DFT-PBEsol predicts that AuBr₂Cs₂IRb₂ in Cmmm has a relative permittivity εr (electronic contribution, averaged over directions) of 2.983 and a n∞ (orientational average) of 1.727.
PET-OMat-S (machine-learned potential) gives HfO₈P₂Sr in P3̄m1 a lowest Γ-point phonon frequency excluding acoustic modes (imaginary reported as negative) of -42.54 cm-1.
DFT-PBEsol predicts that Cd4ZnO5 in I4 has an elastic stiffness c33 of 166.5 GPa, an elastic stiffness c44 of 50.16 GPa, a νH of 0.350, a longitudinal sound velocity vl (polycrystalline) of 5.057 km s⁻¹, a polycrystalline transverse sound velocity of 2.428 km s⁻¹ and a Debye temperature from elastic wave velocities of 352.1 K.
PET-OMat-S (machine-learned potential) gives AgAlNiZr in P3̄m1 (remark: without LO-TO splitting) a highest phonon wavenumber at q = 0 (without LO–TO splitting) of 307 cm-1.
DFT-r2SCAN gives Co₄ScTi in F4̄3m (with the lattice vectors of ScHfCo₄) (remark: doubtful: two programs disagree under PBEsol) a ħω_p (directional average) of 3.763 eV and a direction-averaged resistivity scaling figure of merit (ρ0λ) of 11.03 10⁻¹⁶ Ω m².
GW (G0W0 from HSE06) gives cubic perovskite CaCl₃Cs in Pm3̄m a calculated direct band gap of 8.673 eV.
DFT-PBEsol predicts that Ag₂BaCa₃Ir₂N₂ in Fmmm has a formation enthalpy of -0.53 eV/atom.
DFT-HSE06 predicts that AsGaPTl in R3m has a mean atomic volume of 25.1 A^3/atom.
DFT-r2SCAN gives Ba₆GaInO₁₀ in I4̄2m (biaxially strained by +3% in the (001) plane, cell otherwise fixed) a lowest Γ-point phonon frequency excluding acoustic modes (imaginary reported as negative) of -74.23 cm-1.
DFT-r2SCAN gives Cs₄I₂O in I4/mmm a formation enthalpy of -1.59 eV/atom.
RPA@r2SCAN gives Al3Ru2 in P-3m1 a formation enthalpy of -0.42 eV/atom.
rev-vdW-DF2 gives BiSbTe in C2/m (at 1 GPa) an average DOS within approximately ±0.2 eV of the Fermi level of 0.220 states/eV per atom.
DFT-r2SCAN predicts that InOSn₃ in Pm3̄m (biaxial ε∥ = -1%, (001) plane) (remark: without LO-TO splitting) has a highest phonon wavenumber at q = 0 (without LO–TO splitting) of 82 cm-1.
rVV10 gives C₂N₂NiSSe in Cm (under uniaxial strain of -1.5% in the [010] direction) a mean atomic volume of 16.7 A^3/atom.
MACE-MPA-0 (machine-learned potential) predicts that Gd₃SSc in Pm3̄m (remark: without LO-TO splitting) has a highest phonon wavenumber at q = 0 (without LO–TO splitting) of 301 cm-1.
DFT-PBEsol predicts that KTlO2 in P-3m1 has a Debye temperature from elastic wave velocities of 268.3 K.
TPSS predicts that Al₂FePd in P4/mmm (remark: doubtful: it includes the strain energy of another functional's geometry) has a formation enthalpy of -0.66 eV/atom.
DFT-r2SCAN gives AlAsInSb in Pmm2 (under uniaxial strain of +2.4% in the [010] direction) (remark: without LO-TO splitting) a highest phonon wavenumber at q = 0 (without LO–TO splitting) of 333 cm-1.
DFT-r2SCAN predicts that Ca2SeF2 in Fmmm has a mean atomic volume of 17.5 A^3/atom.
DFT-r2SCAN gives BNiRh₂Y in P4/mmm (under uniaxial strain of +1% in the [100] direction) an average DOS within approximately ±0.2 eV of the Fermi level of 0.061 states/eV per atom, a strain-induced change in total energy of 1.209 meV/atom and a uniaxial tensile stress (negative in compression) of 2.780 GPa.
DFT-HSE06 gives Mg5CdO6 in P-6m2 (on the lattice of Mg5ZnO6) a mean nearest-neighbor separation of 2.009 Å and an average distance from the Cd site to its 5 nearest neighbors of 2.126 Å.
DFT-PBEsol predicts that AlAuN₂Zr₄ in P6̄m2 has a formation enthalpy of -1.20 eV/atom.
PET-OMat-S (machine-learned potential) gives Cl₆LiOs in P1̄ a formation enthalpy of -0.94 eV/atom.
PET-OMAD-S (machine-learned potential) gives AlAs₂In₂N in I4̄m2 (remark: without LO-TO splitting) a highest phonon wavenumber at q = 0 (without LO–TO splitting) of 420 cm-1.
PET-MAD-S 1.6 (machine-learned potential) predicts that Y4Au3Zn in P4/mmm has an elastic stiffness c44 of 31.91 GPa, a νH of 0.321, a longitudinal sound velocity vl (polycrystalline) of 3.599 km s⁻¹, a polycrystalline transverse sound velocity of 1.846 km s⁻¹ and a Debye temperature from elastic wave velocities of 216.2 K.
DFT-HSE06 predicts that V4SiC2S in P-6m2 (on the lattice of Ti4SiC2S) has a calculated electronic band gap of 0.00 eV.
DFT-HSE06 predicts that Pb2Zn2S3Te in Pm (remark: without LO-TO splitting) has a highest phonon wavenumber at q = 0 (without LO–TO splitting) of 330 cm-1.
DFT-PBEsol gives Ba2In2O5 in P4/mmm (remark: doubtful) a relative permittivity εr (electronic contribution, averaged over directions) of 5.317 and a n∞ (orientational average) of 2.306.
EAM (force field) gives Co₂NiPt in P4/mmm a bulk elastic modulus of 198 GPa.
DFT-PBEsol predicts that Hg₂Mg₄SeTe₅ in P3m1 (remark: without LO-TO splitting) has a highest phonon wavenumber at q = 0 (without LO–TO splitting) of 293 cm-1.
DFT-r2SCAN gives AlInN₄Sc₂ in R3m a lowest Γ-point phonon frequency excluding acoustic modes (imaginary reported as negative) of 115.2 cm-1, a relative permittivity εr (electronic contribution, averaged over directions) of 7.852 and a n∞ (orientational average) of 2.802.
DFT-HSE06 gives BaMnO₆W in P312 (under uniaxial strain of +1% in the [112̄0] direction) a magnetic moment per atom of 0.33 Bohr magnetons per atom.